Simulation summary

compound & space group & method & result \\
\hline
Ac1 Np1 O6 Sc1 & P-31c & r2SCAN meta-GGA & me* (DOS) 21 m_0; Nc at 300 K 2.4e+21 per cm³; energy difference from the first conduction band to the next with the same spin 0.00 eV; energy offset to the CBM of the other spin channel 0.08 eV; density of states effective mass of holes 17 m_0; effective density of states in the valence band at 300 K 1.8e+21 per cm³ \\
Ba1 Mg6 Zn6 & Immm & r2SCAN meta-GGA & ε2 at 3 eV excluding the intraband (Drude) term 7.0; ε2 at 5 eV excluding the intraband (Drude) term 2.3 \\
Ni3 Sc3 Zn1 & Cmcm & r2SCAN meta-GGA & formation energy per atom -0.5 eV per atom \\
Co1 K1 O8 S2 & C2/m & HSE06 hybrid DFT & theoretical min. direct gap 2.49 eV \\
Zr4IrZn3 & Pmmm & r2SCAN meta-GGA & Fermi-level DOS including spin-orbit effects 0.55 per eV per atom; SOC-corrected cohesive energy 4.61 eV per atom \\
Cu1 Sn1 Y1 & P63/mmc & r2SCAN meta-GGA & reflectance at 450 nm 34 %; reflectance at 550 nm 46 %; reflectance at 633 nm 59 %; reflectance at 650 nm 61 % \\
AcH(CN2) & P21/m & r2SCAN meta-GGA & effective mass of electrons 1.10 m_0 \\
Na3InCl6 & P-31c & r2SCAN+rVV10 & compression modulus 23 GPa \\